Calculated properties

## the reaction BH3* → BH2* + H* on Ir(111) precovered with 1.9 hfac per nm², 1.61 nm² cell, hfac: hexafluoroacetylacetonate
rev-vdW-DF2 results
remark: this method missed its lab check on clean surfaces' barriers; no saddle was found on the path
energy of the proposed path's top above the adsorbed reactant: 0.21 eV
energy of the proposed path's top above the separately adsorbed products: 0.16 eV

## surface reaction MoOCl₃_ads → MoOCl₂_ads + Cl_ads on single-crystal Mo(321)
optB88-vdW//rev-vdW-DF2 results
remark: the same calculation in rev-vdW-DF2 missed its lab check; it probably has a faster way to split; no saddle, as the path falls straight to the products
energy of the proposed path's top above the adsorbed reactant: 0.06 eV

## dissociation of TaCl₅* into TaCl₄* and Cl* on the Al-terminated Al₃Ta(110) surface precovered with 17.2 Al atoms/nm², 1.4 nm² of surface per periodic cell
optB88-vdW//rev-vdW-DF2 results
remark: the same calculation in rev-vdW-DF2 missed its lab check on clean surfaces' barriers; an adsorbed state may be short-lived; no saddle was found on the path
energy of the proposed path's top above the adsorbed reactant: 0.13 eV

## reaction Rh(C2H4)2(acac)* → Rh(C2H4)(acac)* + C2H4* on Rh(111) precovered with 7.6 CO per nm², 1.57 nm² cell, acac: acetylacetonate
r²SCAN+rVV10//rev-vdW-DF2 results
remark: the same calculation in rev-vdW-DF2 missed its lab check on clean surfaces' barriers; the barrier may be far too high, as the path may not begin at the reactant's lowest pose; a lower path may have been missed; no saddle was found on the path; the slab's lower magnetic state isn't used
energy of the proposed path's top above the adsorbed reactant: 0.88 eV

## the reaction Si3H8* → SiH3SiH2* + SiH3* on Si-terminated MnP-type RhSi(011) (axes b < a < c) precovered with 4.4 CH2CHCH2 per nm², 1.58 nm² cell
rev-vdW-DF2 results
remark: this method missed its lab check on clean surfaces' barriers; no saddle, and the path may rise further
energy of the proposed path's top above the adsorbed reactant: 2.81 eV
energy of the proposed path's top relative to the gas-phase reactant: 2.37 eV

## the reaction Al(CH3CH(CH2)CH3)(CH3)* → Al(CH3)* + CH3CH(CH2)CH3* on Al-terminated D023-ZrAl3(110)
r²SCAN+rVV10//rev-vdW-DF2 results
remark: the same calculation in rev-vdW-DF2 missed its lab check; no saddle, as the path falls straight to the products; the top lies below the separated reactants or products
energy of the proposed path's top above the adsorbed reactant: -0.02 eV

## reaction Co(Me-amd)2* → Co(Me-amd)* + Me-amd* on Co/Si-terminated CoSi(100) precovered with 6.4 Cl per nm², 1.56 nm² cell, Me-amd: N,N'-dimethylacetamidinate
RPBE//rev-vdW-DF2 results
remark: the barrier may be far too high, as the path may not begin at the reactant's lowest pose; no saddle, and the path may rise further; DFT didn't follow the whole path; the reactant is unbound in this method, so this means little
energy of the proposed path's top above the adsorbed reactant: 0.75 eV

## reaction Ti(N(CH3)2)3(Cp)* → Ti(cyclo[CCHCHCHCH])(N(CH3)2)3* + H* on Si-terminated C54-TiSi2(111) precovered with 3.3 N(CH3)2 per nm², 1.82 nm² of surface per periodic cell
r²SCAN+rVV10//rev-vdW-DF2 results
remark: the same calculation in rev-vdW-DF2 missed its lab check on clean surfaces' barriers; the barrier may be far too high, as the top wasn't joined to the reactant; no saddle, as the path falls straight to the products
energy of the proposed path's top above the adsorbed reactant: 2.08 eV
energy of the proposed path's top relative to the gas-phase reactant: 1.32 eV

## SiH₃N(CH₃)₂(ads) → SiH₂N(CH₃)₂(ads) + H(ads) on Si-terminated NbSi₂(10-12), N(CH₃)₂-precovered at 3.9 nm⁻², 1.53 nm² of surface per periodic cell
RPBE//rev-vdW-DF2 results
remark: an adsorbed state may be short-lived; the layer rearranges into a higher form than its reference, and a lower one may exist; getting through the layer probably has a higher barrier; no saddle, as the path falls straight to the products; the reactant is unbound in this method, so this means little
energy of the proposed path's top above the adsorbed reactant: 1.01 eV

## the reaction Al(CH3)2Cl* → Al(CH3)2* + Cl* on Al/Ni-terminated NiAl(110) precovered with 7.5 Cl per nm², 0.94 nm² cell
optB88-vdW//rev-vdW-DF2 results
remark: the same calculation in rev-vdW-DF2 missed its lab check on clean surfaces' barriers; the layer rearranges into a higher form than its reference, and a lower one may exist; an adsorbed state may be short-lived; no saddle was found on the path
energy of the proposed path's top above the adsorbed reactant: 0.93 eV

## reaction Cu(cyclo[CCHCHCHCH])(P(CH3)3)* → Cu(P(CH3)3)* + cyclo[CCHCHCHCH]* on Al-terminated θ-CuAl2(001)
RPBE//rev-vdW-DF2 results
remark: no saddle, as the path falls straight to the products
energy of the proposed path's top above the adsorbed reactant: 0.15 eV

## SiHCl₃* dissociation into SiHCl₂* and Cl* on the Si-terminated (112) surface of tetragonal MoSi₂ with 19.4 preadsorbed Mo atoms per nm², 1.24 nm² of surface per periodic cell
RPBE//rev-vdW-DF2 results
remark: an adsorbed state may be short-lived; it may split as it lands; no saddle was found on the path; further bonds break past the saddle
energy of the proposed path's top above the adsorbed reactant: 0.50 eV